Simulation summary

According to optB88-vdW, MoWSnS6 [Cm] has a calculated energy band gap of 0.3 eV.
According to AM05, In3NiCo2 [P4/mmm] has a net magnetic moment μ of 0.2 μ_B/atom.
According to HSE12s, Al3Zr6CN2 [C2/m] (remark: without LO-TO splitting) has a highest Γ-point phonon frequency of 624 cm⁻¹.
According to DFT (PBEsol), PbAg2Br4 [C2/m] has a softest optical mode frequency at q = 0 (negative if unstable) of 18.06 cm⁻¹, a relative permittivity εr (electronic contribution, averaged over directions) of 5.132 and a n∞ (orientational average) of 2.265.